First-principles data

Q: What does scattering in proportion to the density of states in r2SCAN with spin-orbit coupling give for TlCuSb<sub>2</sub>Te<sub>4</sub> in No. 36 (temperature: 300)?
A: The Seebeck coefficient without doping at 300 K, with scattering in proportion to the density of states is -255 μV/K.